compound & space group & case & functional & remark & result \\
\hline
CsK$_{4}$CuO$_{2}$Se & P4/mmm & - & r2SCAN+D4 & - & calculated widest gap near the Fermi level 1.453 eV; calculated gap between filled and empty levels 1.453 eV \\
GaAl$_{5}$N$_{5}$P & R3 & - & HSE06 & - & calculated widest gap near the Fermi level 3.354 eV; calculated gap between filled and empty levels 3.354 eV \\
CuBC$_{4}$N$_{4}$ (copper(I) tetracyanoborate) & P$\bar{4}$3m & Sb substituting for C (Sb$_{C}$), 1 in 16 & HSE12 & doubtful: a hybrid seldom loses a moment, so this one has probably kept a false state from its start & calculated widest gap near the Fermi level 1.886 eV; calculated gap between filled and empty levels 0.000 eV; net spin moment of the cell 0.000 μB; largest spin moment on one atom 0.002 μB \\
AgCd2GaS2Se2 & Pm & Ge substituting for Ga, 1 in 4 & HSE06 & - & calculated widest gap near the Fermi level 1.439 eV; calculated gap between filled and empty levels 0.000 eV \\